Task: estimate the DFT (PBEsol) result for Nb6GaTe(221) surface [Pm-3].
Answer: electron work function 3.8 eV

Task: estimate the r2SCAN meta-GGA result for ZrCu2Cd(111) surface [Fm-3m].
Answer: electron work function 4.4 eV

Q: What does r2SCAN meta-GGA give for ThRu3C(110) surface [Pm-3m]?
A: The electron work function is 3.8 eV.

Task: estimate the r2SCAN meta-GGA result for NaSn2P2(0001) surface [R-3m].
Answer: electron work function 2.0 eV